Mg3 Se2 Te1 (space group Imm2, No. 44) was studied in HSE06, where its formation energy equals -1.28 eV/atom.
Ag1 Na1 Se1 (space group F-43m, No. 216) was studied in rSCAN, where its formation energy equals -0.67 eV/atom.
Within r2SCAN+rVV10, Ga2 S2 Se2 Sr1 (space group Cccm, No. 66) is found to have a formation energy of -1.33 eV/atom.
Within r2SCAN, La4Ga2Al (space group R-3m) is found to have a formation energy of -0.43 eV/atom.
Within HSE06, Hf1 S1 Te1 (space group P6_3mc, No. 186) (remark: doubtful: it includes the strain energy of another functional's geometry) is found to have a formation energy of -1.35 eV/atom.
Nb1 Sb1 W2 (space group P4_2/mmc, No. 131) was studied in LDA, where its formation energy equals 0.14 eV/atom.
Within LDA, SnAsSe (space group Pnna) is found to have a formation energy of -0.13 eV/atom.
zircon-type ScAsO4 (space group I41/amd) was studied in HSE06, where its formation energy equals -2.40 eV/atom.